## tetragonal IrRh2(001) slab (space group I4_1/amd), 11.4 Å slab
optB88-vdW results
density of states within about 0.2 eV of the Fermi level: 1.343 states/eV per atom

## alpha-quartz silica, Na_Si defect, sublattice concentration 1/9
TASK results
net spin moment of the cell: 0.999 μB
largest spin moment on one atom: 0.430 μB

## tetragonal NbRuPt2 (space group P4/mmm), Ir_Ru defect, sublattice concentration 1/8
PBEsol results
density of states within about 0.4 eV of the Fermi level: 0.577 states/eV per atom

## Mo2SSe2Te, As substituting for Se (site 2 of 2) in a sheet, 1 in 12
PBEsol results
remark: doubtful
work function: 4.78 eV

## cubic CaSiO3 perovskite (space group Pm-3m), Ce substituting for Ca, 1 in 8
r2SCAN results
substitution energy: 2.43 eV

## tetragonal ordered InP0.2As0.8(100) slab (space group I4/mmm), 4.0 Å slab
HSE06 results
remark: doubtful: it includes the strain energy of another functional's geometry
surface energy: 0.40 J/m²

## Al2AsSb (space group Pmm2), neutral H interstitial, 48-atom cell
r2SCAN results
largest shift of a host atom: 0.596 Å

## tetragonal Zr2AgIn (space group P4/mmm), Cd_Ag defect, sublattice concentration 1/8
LDA results
remark: doubtful: it includes the strain energy of another functional's geometry
substitution energy: -0.07 eV

## hcp aluminum(10-11) slab, 15.3 Å slab
r2SCAN+D3(BJ)-ATM results
density of states within about 0.2 eV of the Fermi level: 0.362 states/eV per atom

## NbWSnS6, isolated sheet
r2SCAN+SOC results
work function: 5.90 eV

## Sn3Ge3Si2 (space group Pm), Sb substituting for Sn (next to 1 Ge, 1 Si and 2 Sn), 1 in 12
PBEsol results
calculated gap between filled and empty levels: 0.000 eV

## rhombohedral FrRb2Ag3Sb2 (space group R-3m), Sb_Ag⁰ defect, 32-site supercell, all Δμ = 0 relative to the elemental phases
r2SCAN results
remark: doubtful
defect formation energy: 0.99 eV

## tetragonal Pt8Cu (space group I4/mmm), V_Pt⁰ defect (next to 2 Cu and 10 Pt), periodic cell with 27 atoms
HSE06 results
density of states within about 0.4 eV of the Fermi level: 0.766 states/eV per atom

## hexagonal Sr2H3NO6 (space group P-62m), K_Sr defect, sublattice concentration 1/4
HLE17 results
calculated widest gap near the Fermi level: 3.102 eV
calculated gap between filled and empty levels: 0.000 eV

## monoclinic WMo2Al8(100) slab (space group C2/m), 9.0 Å slab
BLYP results
density of states within about 0.2 eV of the Fermi level: 0.578 states/eV per atom

## tetragonal Ba2CuWO6 (space group I4/mmm), F_i⁰ defect, periodic cell with 30 atoms
r2SCAN results
net spin moment of the cell: 2 μB
largest spin moment on one atom: 0.557 μB

## 2H-YCuO2(11-20) slab, 5.3 Å slab
r2SCAN+D3(BJ) results
electron affinity: 1.73 eV

## triclinic AgInZrTe3 (space group P-1)
PBEsol results
lattice constant a: 4.066 Å
lattice constant b: 8.770 Å
lattice constant c: 9.900 Å

## tetragonal Al3AsSb2 (space group I-4m2), V_Sb⁰ defect, 54-site supercell, all Δμ = 0 relative to the elemental phases
mBEEF results
remark: doubtful: it includes the strain energy of another functional's geometry
defect formation energy: 3.89 eV

## monoclinic Ca4Sn2S3O5 (space group Pm)
PBEsol results
energy of formation: -2.05 eV per atom

## SrMn2SiGe (space group Cmcm)
HSE06 results
volume: 20.9 Å³ per atom

## trigonal SiSb4Te7 (space group P-3m1), In_Si defect, sublattice concentration 1/4
r2SCAN+rVV10 results
substitution energy: -1.10 eV

## orthorhombic Ti3Ir2CuGaAl2 (space group Amm2)
LDA results
remark: doubtful: it includes the strain energy of another functional's geometry
energy of formation: -0.69 eV per atom

## monoclinic Ga3TeSeS (space group Cm), isolated sheet, 2L
r2SCAN+D3(BJ) results
hole mass (harmonic mean over directions): 0.229 m_e